First-principles data

TiHf2NbC2 (Pm)
functional: TM
remark: doubtful: it includes the strain energy of another functional's geometry
enthalpy of formation: -0.69 eV/atom

Ca2ScTaO6 (P4/mmm)
functional: DFT-PBEsol
volume per atom: 12.8 Å³ per atom

KPO3 (R3m)
functional: DFT (LDA)
enthalpy of formation: -2.27 eV/atom
measured: KPO3 (monoclinic, P21/c): formation enthalpy -1246 kJ/mol

FeSi2 (Fm-3m), +3.6% biaxial strain in the (001) plane, other dimensions held
functional: DFT-HSE06
remark: doubtful: differences from other cells or methods may come from unequal k-meshes, smearings or other settings; without LO-TO splitting
highest Γ-point phonon frequency: 288 cm-1

BaSr (P-3m1)
functional: r2SCAN-L
volume per atom: 59.8 Å³ per atom

Y2PtAu (Fm-3m)
functional: DFT (LDA)
remark: without LO-TO splitting
highest Γ-point phonon frequency: 176 cm-1

W5Mo4 (I4/mmm), -3% biaxial strain parallel to (100)
functional: DFT-HSE06
calculated bandgap: 0.00 eV

Sr3STe2 (I4/mmm)
functional: DFT-HSE06
enthalpy of formation: -2.01 eV/atom

Zr2NbTiSi4 (Pm)
functional: DFT-r2SCAN
ρ(300 K): 34.9 μΩ·cm

SnSi7C8 (F-43m)
functional: DFT-PBEsol
elastic modulus C44: 210.0 GPa
polycrystalline Poisson's ratio ν (Hill average): 0.188
empirical-model Hv: 24.63 GPa
polycrystalline P-wave velocity: 10.45 km s⁻¹
speed of sound (shear waves, polycrystal): 6.479 km s⁻¹
ΘD (elastic): 956.7 K

Cs2LiTlCl6 (Fm-3m)
functional: PET-MAD-S 1.6 (machine-learned potential)
volume per atom: 28.3 Å³ per atom

TaGa2Al (I-4m2)
functional: SCAN
electronic DOS in a window of about ±0.2 eV centered on the Fermi energy: 0.125 states/eV per atom